Calculated properties

Ge$_5$Si [P$\bar{3}$m1] by r2SCAN -> calculated smallest direct gap 0.222 eV
Fe$_8$Co$_7$Ni [P4/mmm], +2% (001) biaxial strain by PBE -> volume 11.7 Å³/atom
Al2 Ga1 In1 O6 [R3], +2% (0001) biaxial strain, out-of-plane dimension fixed by PBE -> energy relative to the unstrained cell 11.80 meV/atom, mean in-plane stress, positive in tension 9.377 GPa
NiAs-type CrTe [P63/mmc], +1.8% shear strain between [1-100] and [0001] by PET-OMat-S (machine-learned potential) -> energy relative to the unstrained cell 0.597 meV/atom, shear stress 0.473 GPa